Computed values

Sc3CoCu [Fmmm] was studied in DFT-r2SCAN, where its 3d-projected electron count per Sc site in the occupied bands equals 1.9, its scandium 3d band centre (filled states only, Fermi level at zero) equals -1.61 eV, its 3d-projected electron count per Co site in the occupied bands equals 8.0, its cobalt 3d band centre (filled states only, Fermi level at zero) equals -1.79 eV, its 3d-projected electron count per Cu site in the occupied bands equals 9.7 and its copper 3d band centre (filled states only, Fermi level at zero) equals -3.22 eV.
Within DFT-r2SCAN, AgSb(SO4)2 [R-3, rhombohedral] is found to have a 4d-projected electron count per Ag site in the occupied bands of 10, a VBM-referenced center of mass of the occupied Ag 4d partial DOS of -0.96 eV, a 5s-projected electron count per Sb site in the occupied bands of 1.9, a VBM-referenced center of mass of the occupied Sb 5s partial DOS of -6.20 eV, a 5p-projected electron count per Sb site in the occupied bands of 1.2 and a VBM-referenced center of mass of the occupied Sb 5p partial DOS of -6.09 eV.
Within DFT-r2SCAN, LaIrPdGe2 [P4/nmm] is found to have a 4d-projected electron count per Pd site in the occupied bands of 9.3, a palladium 4d band centre (filled states only, Fermi level at zero) of -3.36 eV, a 4s-projected electron count per Ge site in the occupied bands of 1.4, a germanium 4s band centre (filled states only, Fermi level at zero) of -9.01 eV, a 4p-projected electron count per Ge site in the occupied bands of 2.8 and a germanium 4p band centre (filled states only, Fermi level at zero) of -3.39 eV.
Within DFT-r2SCAN, Yb2O2S [P-3m1, trigonal] is found to have a 5d-projected electron count per Yb site in the occupied bands of 1.5, a VBM-referenced center of mass of the occupied Yb 5d partial DOS of -3.62 eV, a 4f-projected electron count per Yb site in the occupied bands of 13.1, a VBM-referenced center of mass of the occupied Yb 4f partial DOS of -2.04 eV, a 2p-projected electron count per O site in the occupied bands of 4.9 and a VBM-referenced center of mass of the occupied O 2p partial DOS of -3.00 eV.
Co6Al5Si [Cmmm] was studied in DFT-r2SCAN, where its 3d-projected electron count per Co site in the occupied bands equals 8.1, its cobalt 3d band centre (filled states only, Fermi level at zero) equals -2.14 eV, its 3p-projected electron count per Al site in the occupied bands equals 2.3, its aluminum 3p band centre (filled states only, Fermi level at zero) equals -4.62 eV, its 3p-projected electron count per Si site in the occupied bands equals 2.9 and its silicon 3p band centre (filled states only, Fermi level at zero) equals -5.12 eV.
Rb3LiZn2F8 [P-3m1] was studied in DFT-r2SCAN, where its 4p-projected electron count per Rb site in the occupied bands equals 6.0, its VBM-referenced center of mass of the occupied Rb 4p partial DOS equals -7.26 eV, its 3d-projected electron count per Zn site in the occupied bands equals 9.9, its VBM-referenced center of mass of the occupied Zn 3d partial DOS equals -2.74 eV, its 2p-projected electron count per F site in the occupied bands equals 5.8 and its VBM-referenced center of mass of the occupied F 2p partial DOS equals -1.47 eV.
HfCoGe [Pnma, orthorhombic] was studied in DFT-r2SCAN, where its 4p-projected electron count per Ge site in the occupied bands equals 3.2 and its germanium 4p band centre (filled states only, Fermi level at zero) equals -3.73 eV.
Sr6N3HI2 [P-3m1, trigonal] was studied in r2SCAN+rVV10, where its 2p-projected electron count per N site in the occupied bands equals 4.8, its VBM-referenced center of mass of the occupied N 2p partial DOS equals -0.32 eV, its 1s-projected electron count per H site in the occupied bands equals 1.6, its VBM-referenced center of mass of the occupied H 1s partial DOS equals -3.00 eV, its 5p-projected electron count per I site in the occupied bands equals 5.7 and its VBM-referenced center of mass of the occupied I 5p partial DOS equals -3.28 eV.
Ni2P [Pnma, orthorhombic] was studied in DFT-r2SCAN, where its 3d-projected electron count per Ni site in the occupied bands equals 8.8, its nickel 3d band centre (filled states only, Fermi level at zero) equals -2.73 eV, its 3p-projected electron count per P site in the occupied bands equals 3.9 and its phosphorus 3p band centre (filled states only, Fermi level at zero) equals -6.03 eV.
Within DFT-r2SCAN, Lu2Ti2O7 [P2_1, monoclinic] is found to have a 2p-projected electron count per O site in the occupied bands of 4.9 and a VBM-referenced center of mass of the occupied O 2p partial DOS of -2.18 eV.
Within DFT-r2SCAN, SrLa2Ni4Ga2 [C2/m, monoclinic] is found to have a 4s-projected electron count per Ga site in the occupied bands of 1.3, a gallium 4s band centre (filled states only, Fermi level at zero) of -6.84 eV, a 4p-projected electron count per Ga site in the occupied bands of 2.6 and a gallium 4p band centre (filled states only, Fermi level at zero) of -2.55 eV.
Within DFT-r2SCAN, V3Cr2Ru3 [Immm, orthorhombic] is found to have a 3d-projected electron count per V site in the occupied bands of 3.8, a vanadium 3d band centre (filled states only, Fermi level at zero) of -2.64 eV, a 3d-projected electron count per Cr site in the occupied bands of 5.0, a chromium 3d band centre (filled states only, Fermi level at zero) of -2.44 eV, a 4d-projected electron count per Ru site in the occupied bands of 7.3 and a ruthenium 4d band centre (filled states only, Fermi level at zero) of -3.45 eV.
Cs2Sn2Se3 [P-1, triclinic] was studied in r2SCAN+rVV10, where its 5p-projected electron count per Cs site in the occupied bands equals 6.0, its VBM-referenced center of mass of the occupied Cs 5p partial DOS equals -8.72 eV, its 5s-projected electron count per Sn site in the occupied bands equals 1.7, its VBM-referenced center of mass of the occupied Sn 5s partial DOS equals -5.84 eV, its 5p-projected electron count per Sn site in the occupied bands equals 2.0 and its 4p-projected electron count per Se site in the occupied bands equals 4.8.
Within r2SCAN+rVV10, Bi2ZnTiO6 [Cm, monoclinic] is found to have a 3d-projected electron count per Ti site in the occupied bands of 2.0, a VBM-referenced center of mass of the occupied Ti 3d partial DOS of -4.35 eV, a 2p-projected electron count per O site in the occupied bands of 5.0 and a VBM-referenced center of mass of the occupied O 2p partial DOS of -3.59 eV.
Within DFT-r2SCAN, Zr2Pd9In [P4/mmm] is found to have a 4d-projected electron count per Zr site in the occupied bands of 2.8, a zirconium 4d band centre (filled states only, Fermi level at zero) of -3.15 eV, a 4d-projected electron count per Pd site in the occupied bands of 9.3, a palladium 4d band centre (filled states only, Fermi level at zero) of -3.00 eV, a 5s-projected electron count per In site in the occupied bands of 1.2 and an indium 5s band centre (filled states only, Fermi level at zero) of -5.66 eV.
Within DFT-r2SCAN, BiCu5S4 [Pmmn, orthorhombic] is found to have a 6s-projected electron count per Bi site in the occupied bands of 1.9, a VBM-referenced center of mass of the occupied Bi 6s partial DOS of -11.26 eV, a 6p-projected electron count per Bi site in the occupied bands of 2.5, a 3d-projected electron count per Cu site in the occupied bands of 9.7, a VBM-referenced center of mass of the occupied Cu 3d partial DOS of -2.50 eV and a 3p-projected electron count per S site in the occupied bands of 4.9.